Calculated properties

compound, space group, system, theory, calculated E_gap [eV]
SrMnRhGe2, -, "(100)-oriented film, ~8 Å thick", r2SCAN meta-GGA, 0.00
Ta2TiNi3Al18, #5, -, DFT (PBEsol), 0.00
ReTe2, -, "(001)-oriented film, ca. 13 Å thick, outermost tellurium exchanged for sulfur", HSE06 hybrid DFT, 0.00
(10-10)-oriented MAX-phase V2GaC surface, -, 12.6 Å thick film, HISS, 0.00
(010)-oriented MoPd5 surface, #65, 11.6 Å thick film, HSE06 hybrid DFT, 0.00
In2GeTe, #122, -, HISS, 0.66
Sr2PdIn2, -, "(001)-oriented film, slab thickness of about 11 Å, indexed in the ordered cell, In atoms nearest the surface replaced with Ga", HSE06 hybrid DFT, 0.00
MnIr2Al4, R-3m, "(0001) surface, 20.1 Å film", HSE06 hybrid DFT, 0.00
Sc5AgSe8, #216, -, r2SCAN meta-GGA, 1.52
(11-20)-oriented Hf2AsP surface, #194, 3.7 Å thick film, DFT (PBEsol), 0.00
(10-10)-oriented Zr3FeAl3Si2 surface, #189, 17.1 Å thick film, HSE06 hybrid DFT, 0.00
Al4NP3, #160, -, HISS, 1.68